r²SCAN on r²SCAN+rVV10 geometries gives 2H-phase MoSe2 (P63/mmc) with 2% V-for-Mo substitution (dopant concentration 3.2×10²⁰ cm⁻³) (non-SOC calculation, bulk layered phase, ordered array of charge-neutral dopants, undoped lattice constants from r2SCAN+rVV10) (remark: not checked against measurements) a Fermi-surface band velocity as a fraction of the undoped band's, corrected for folding by the dopant superlattice of 0.95, a Fermi-surface spectral weight of the unfolded band of 78 %, a relative V weight in the band's Fermi-surface states of 8.4 % and a projection of the pristine host band onto the atom the dopant replaces, at the Fermi surface of 1.4 %.

r²SCAN+rVV10 with HSE06 band edges gives As(Zn) in ZnTe [F-43m, cubic] (remark: a charge may not be stable; a further charge may be stable) a lowest stable charge state q of -3 e.